DFT results

When wurtzite boron nitride (+2.4% uniaxial strain along [1-100], other dimensions held) is calculated with GFN1-xTB (tight binding), the CBM effective mass is 1.05 m₀.
When SrTiO3 (strontium titanate) (#38) is calculated with HSEsol, the calculated min. direct gap is 3.728 eV. As measured, SrTiO3 (Pm-3m) has a smallest direct gap of 3.74 eV (photoelectrolysis quantum efficiency).
When TiSiO4 (P2) (+3.6% biaxial strain in the (001) plane) is calculated with r²SCANh, the calculated energy band gap is 4.9 eV.
We ran DFT-LDA on Mo4SSe7 (#8) (+1.6% uniaxial strain along [010]) and found that its calculated energy band gap is 0.7 eV.